R-3m MgB9N(0001) on P3221 SiO2(10-10) | r2SCAN+rVV10 | shortest film–substrate distance: 1.42 Å